With HSE, we obtain for CaRbSb(100) surface (P4/nmm) (10.7 Å film) a calculated min. direct gap of 1.700 eV.
With HSEsol, we obtain for the (110) surface of Mg2NF (I41/amd) (4.4 Å film) a calculated min. direct gap of 1.065 eV.
Calculations on a sheet of BiSc2SbTe6 (Pm) (1 layer) with LDA yield a calculated min. direct gap of 1.153 eV.
Calculations on MgCa4Te5(11-20) surface (R-3m) (6.6 Å film) with TASK yield a calculated min. direct gap of 2.252 eV.
Calculations on HgCd2S2Te(100) surface (I-4m2) (6.5 Å film) with HSE yield a calculated min. direct gap of 1.619 eV.
Calculations on NaGeP (P63mc) with HSE yield a calculated min. direct gap of 1.973 eV.
With N12-SX, we obtain for HfLi2K2Se4 (C2/m) a calculated min. direct gap of 1.961 eV.
Calculations on the (100) surface of Sc4GeO8 (C2/m) (10.1 Å film) with EV93 yield a calculated min. direct gap of 4.328 eV.
With LDA, we obtain for Ga2Al3PAs4 (Imm2) a calculated min. direct gap of 1.180 eV.
With HSEsol, we obtain for a sheet of ZnS2C2O6F6 (R-3) (1 layer) a calculated min. direct gap of 8.217 eV.
Calculations on SrGeV2O8(100) surface (C2/m) (12.6 Å film) with LDA yield a calculated min. direct gap of 1.507 eV.
Calculations on the (001) surface of InHBr (C2/m) (8.9 Å film) with GGA-PBEsol yield a calculated min. direct gap of 2.515 eV.